formula	symmetry	theory	formation energy by the RPA [eV per atom]	cohesive energy by the RPA [eV per atom]
orthorhombic Ta2Ru3	Pnma, No. 62	the RPA on formation and cohesion (on r²SCAN's orbitals)	-0.39	7.57